First-principles data

With HSE12s+SOC, we obtain for TaMoW₂B₂ (Cmmm) (remark: doubtful: it includes the strain energy of another functional's geometry) an energy of mixing ΔE_mix (reference states: TaWB and MoWB, both in space group P4/mbm) of -8.195 meV/atom.